Simulation summary

| crystal | symmetry | method | result |
|---|---|---|---|
| Pd4SnAs | Pnma | DFT-r2SCAN | As 4s orbital occupancy per atom 1.7; band center ε_4s − EF of occupied As states -12.02 eV; As 4p orbital occupancy per atom 3.4; band center ε_4p − EF of occupied As states -4.98 eV |
| Ba2CuZn2P3 | P63/mmc | DFT-r2SCAN | P 3p orbital occupancy per atom 4.8; DOS-weighted average of E − E_VBM over occupied P 3p states -2.96 eV |
| orthorhombic Tl4Bi2S5 | Pnma | r2SCAN+rVV10 | Tl 6s orbital occupancy per atom 1.8; DOS-weighted average of E − E_VBM over occupied Tl 6s states -4.46 eV; Tl 6p orbital occupancy per atom 1.1; Bi 6s orbital occupancy per atom 1.9; DOS-weighted average of E − E_VBM over occupied Bi 6s states -10.04 eV; Bi 6p orbital occupancy per atom 2.2 |
| cubic Cs2NaNpF6 | Fm-3m | r2SCAN+U | F 2p orbital occupancy per atom 5.6; DOS-weighted average of E − E_VBM over occupied F 2p states -5.64 eV |
| La6SnO12 | P-1 | DFT-r2SCAN | La 5d orbital occupancy per atom 1.1; band center ε_5d − EF of occupied La states -1.80 eV; La 4f orbital occupancy per atom 0.2; band center ε_4f − EF of occupied La states -0.94 eV; Sn 5s orbital occupancy per atom 0.7; band center ε_5s − EF of occupied Sn states -5.44 eV |
| monoclinic Y6SbP2Se3 | C2/m | DFT-r2SCAN | Y 4d orbital occupancy per atom 2.1; Sb 5s orbital occupancy per atom 1.5; band center ε_5s − EF of occupied Sb states -9.94 eV; Sb 5p orbital occupancy per atom 3.9; band center ε_5p − EF of occupied Sb states -2.90 eV; P 3p orbital occupancy per atom 4.0 |
| hexagonal PuGa2 | P6/mmm | DFT-r2SCAN | Ga 4p orbital occupancy per atom 2.1; band center ε_4p − EF of occupied Ga states -2.52 eV |
| monoclinic Hf3Fe2Ga4 | C2/m | DFT-r2SCAN | Hf 5d orbital occupancy per atom 3.1; band center ε_5d − EF of occupied Hf states -2.34 eV; Fe 3d orbital occupancy per atom 6.7; band center ε_3d − EF of occupied Fe states -2.46 eV; Ga 4s orbital occupancy per atom 1.1; band center ε_4s − EF of occupied Ga states -7.17 eV |
| rhombohedral Sc8CAs3Te4 | R-3m | DFT-r2SCAN | Sc 3d orbital occupancy per atom 1.8; C 2p orbital occupancy per atom 3.6; band center ε_2p − EF of occupied C states -2.60 eV; As 4s orbital occupancy per atom 1.6; band center ε_4s − EF of occupied As states -11.45 eV; As 4p orbital occupancy per atom 4.1 |
| rhombohedral C3H18N3Na3O9S3 | R-3 | r2SCAN+rVV10 | C 2p orbital occupancy per atom 2.0; DOS-weighted average of E − E_VBM over occupied C 2p states -5.74 eV; O 2p orbital occupancy per atom 5.0; DOS-weighted average of E − E_VBM over occupied O 2p states -4.19 eV; N 2p orbital occupancy per atom 3.6; DOS-weighted average of E − E_VBM over occupied N 2p states -4.13 eV |
| tetragonal BaPd4Ga4 | I4/m | DFT-r2SCAN | Ga 4p orbital occupancy per atom 2.2; band center ε_4p − EF of occupied Ga states -3.11 eV |
| Ca2RhPt3Si4 | P-4m2 | DFT-r2SCAN | Rh 4d orbital occupancy per atom 8.5; band center ε_4d − EF of occupied Rh states -3.27 eV; Pt 5d orbital occupancy per atom 9.0; band center ε_5d − EF of occupied Pt states -4.60 eV; Si 3p orbital occupancy per atom 3.0; band center ε_3p − EF of occupied Si states -4.10 eV |
| tetragonal ordered Sn0.5Ge0.5Se2 | P-42c | r2SCAN+rVV10 | Sn 5s orbital occupancy per atom 1.3; DOS-weighted average of E − E_VBM over occupied Sn 5s states -7.94 eV; Sn 5p orbital occupancy per atom 2.0; Ge 4s orbital occupancy per atom 1.3; DOS-weighted average of E − E_VBM over occupied Ge 4s states -9.57 eV; Ge 4p orbital occupancy per atom 2.3 |
| tetragonal CuMnIO6 | P42nm | DFT-r2SCAN | Cu 3d orbital occupancy per atom 9.2; DOS-weighted average of E − E_VBM over occupied Cu 3d states -2.63 eV; Mn 3d orbital occupancy per atom 4.9; DOS-weighted average of E − E_VBM over occupied Mn 3d states -3.73 eV; I 5p orbital occupancy per atom 1.5; DOS-weighted average of E − E_VBM over occupied I 5p states -8.24 eV |
| orthorhombic Y4IrGe8 | Pmm2 | DFT-r2SCAN | Ge 4p orbital occupancy per atom 2.7; band center ε_4p − EF of occupied Ge states -2.85 eV |
| LaTiO2N | I212121 | DFT-r2SCAN | O 2p orbital occupancy per atom 4.9; DOS-weighted average of E − E_VBM over occupied O 2p states -3.33 eV; N 2p orbital occupancy per atom 4.0; DOS-weighted average of E − E_VBM over occupied N 2p states -1.96 eV |
| cubic HfFeRuAl | F-43m | DFT-r2SCAN | Al 3p orbital occupancy per atom 2.3; band center ε_3p − EF of occupied Al states -3.29 eV |
| monoclinic Mn5SnO8 | C2 | r2SCAN+U | Mn 3d orbital occupancy per atom 5.1; DOS-weighted average of E − E_VBM over occupied Mn 3d states -3.40 eV; Sn 5s orbital occupancy per atom 0.7; DOS-weighted average of E − E_VBM over occupied Sn 5s states -8.24 eV; Sn 5p orbital occupancy per atom 1.0; DOS-weighted average of E − E_VBM over occupied Sn 5p states -5.85 eV |
| trigonal NdAl2Ge2 | P-3m1 | DFT-r2SCAN | Nd 5d orbital occupancy per atom 2.2; band center ε_5d − EF of occupied Nd states -2.86 eV; Al 3p orbital occupancy per atom 1.8; band center ε_3p − EF of occupied Al states -4.97 eV; Ge 4s orbital occupancy per atom 1.3; band center ε_4s − EF of occupied Ge states -9.44 eV |
| triclinic EuPd(IO3)4 | P1 | DFT-r2SCAN | Eu 5d orbital occupancy per atom 0.8; band center ε_5d − EF of occupied Eu states -5.96 eV; Eu 4f orbital occupancy per atom 6.8; band center ε_4f − EF of occupied Eu states -0.38 eV; Pd 4d orbital occupancy per atom 8.6; band center ε_4d − EF of occupied Pd states -3.01 eV |
| monoclinic CsH2 | C2/m | DFT-r2SCAN | Cs 5p orbital occupancy per atom 6.0; DOS-weighted average of E − E_VBM over occupied Cs 5p states -8.35 eV; H 1s orbital occupancy per atom 1.3; DOS-weighted average of E − E_VBM over occupied H 1s states -2.79 eV |
| monoclinic TiH2Te2 | C2/m | r2SCAN+rVV10 | Ti 3d orbital occupancy per atom 2.8; band center ε_3d − EF of occupied Ti states -2.40 eV; H 1s orbital occupancy per atom 1.0; band center ε_1s − EF of occupied H states -6.10 eV; Te 5s orbital occupancy per atom 1.8; band center ε_5s − EF of occupied Te states -11.15 eV |
| monoclinic Ba3Rh2Ga4 | C2/m | DFT-r2SCAN | Ga 4p orbital occupancy per atom 2.4; band center ε_4p − EF of occupied Ga states -1.90 eV |
| orthorhombic NaPbCl3 | Cmcm | r2SCAN+rVV10 | Pb 6s orbital occupancy per atom 2.0; DOS-weighted average of E − E_VBM over occupied Pb 6s states -6.05 eV; Pb 6p orbital occupancy per atom 1.3; Cl 3p orbital occupancy per atom 5.6; DOS-weighted average of E − E_VBM over occupied Cl 3p states -2.03 eV |